We ran r²SCAN on ilmenite-type cadmium titanate (at 8 GPa) and found that its volume change is -4.259 %.
We ran PBEsol on CoCu in P-3m1, trigonal (at 10 GPa) and found that its volume change is -4.466 %.
We ran r²SCAN on Ni₅Cu₃In₄ in P3m1, trigonal (at 12 GPa) and found that its volume change is -6.787 %.
When FePdPt2Ni4 in P-4m2 (at 3 GPa) is calculated with PBEsol, the volume change is -1.259 %.
We ran HSE06 on Ba2GaO3Br in P4/nmm (at 9 GPa) and found that its volume change is -13.74 %.
When La₂PdAs₂ in P6₃/mmc, hexagonal (at 1.5 GPa) is calculated with r²SCAN, the volume change is -1.685 %.
We ran r²SCAN on NaLiSn₄Cl₁₀ in I422, tetragonal (at 2 GPa) and found that its volume change is -8.743 %.
We ran r²SCAN on Co5CuAl4 in P4/mmm (at 2.5 GPa) and found that its volume change is -1.521 %.
When SrLa2Pd9 in R-3m (at 4 GPa) is calculated with r²SCAN, the volume change is -3.119 %.
We ran r²SCAN on PbSn2ZnTe4 in Pmm2 (at 1.5 GPa) and found that its volume change is -4.843 %.
When MnPtCu₂ in P4/mmm, tetragonal (at 7.5 GPa) is calculated with PBEsol, the volume change is -3.695 %.
When Cr5B3 in I4/mcm (at 12 GPa) is calculated with r²SCAN, the volume change is -3.524 %.
When Mn₂RuGa in P4/mmm, tetragonal (at 8 GPa) is calculated with r²SCAN, the volume change is -4.654 %.
We ran r²SCAN on PtNi₃Si₂ in P-6m2, hexagonal (at 4.5 GPa) and found that its volume change is -1.965 %.
We ran r2SCAN+D3(BJ) on 1T-molybdenum disulfide in P-3m1, trigonal (at 1 GPa) and found that its volume change is -2.035 %.
When α-krypton difluoride (at 2 GPa) is calculated with HSE06+D3, the volume change is -13.39 %.
We ran HSE06 on In₂Al₄As₅Sb in P3m1, trigonal (at 4 GPa) and found that its volume change is -5.277 %.
When Y₈Te₃ in R-3m, rhombohedral (at 4 GPa) is calculated with r²SCAN, the volume change is -7.510 %.
We ran r²SCAN on In₄Al₃P₄As₃ in R3m, rhombohedral (at 1 GPa) and found that its volume change is -1.355 %.
When carbon diselenide in P4₂/mnm, tetragonal (at 1 GPa) is calculated with HSE06+D3, the volume change is -18.29 %.
We ran r²SCAN on RbGaHf₂O₆ in P4/mmm, tetragonal (at 10 GPa) and found that its volume change is -5.410 %.
We ran HSE06 on ordered Mg₀.₃₇₅Hg₀.₆₂₅S in R3m, rhombohedral (at 2 GPa) and found that its volume change is -3.141 %.
We ran r²SCAN on GeSi3C3 in R3m (at 2.5 GPa) and found that its volume change is -1.980 %.
When Ga₅Al₃Se₇S in P3m1, trigonal (at 1 GPa) is calculated with HSE06+D3, the volume change is -3.946 %.
We ran HSE06 on NiZnC₄N₄ in P4₂/mcm, tetragonal (at 3 GPa) and found that its volume change is -8.209 %.
We ran r²SCAN on Sc₄RuCo in I422, tetragonal (at 2 GPa) and found that its volume change is -1.996 %.
We ran r2SCAN+D3(BJ) on Se in R-3m (at 8 GPa) and found that its volume change is -17.42 %.
We ran PBEsol on CaCoSb2 in P4/nmm (at 2 GPa) and found that its volume change is -3.343 %.
We ran r²SCAN on ordered Cd₀.₃₇₅Zn₀.₆₂₅Te in R3m, rhombohedral (at 6 GPa) and found that its volume change is -9.909 %.
We ran r2SCAN+D3(BJ) on C₅H₆O₂ in P2₁/c, monoclinic (at 1.5 GPa) (remark: doubtful: two programs disagree under rVV10) and found that its volume change is -8.722 %.
We ran r²SCAN on Hf₃RuRh₂ in P4/mmm, tetragonal (at 4 GPa) and found that its volume change is -1.900 %.
We ran PBEsol on Co₂Ag₃Al₃ in P4/mmm, tetragonal (at 10 GPa) and found that its volume change is -6.124 %.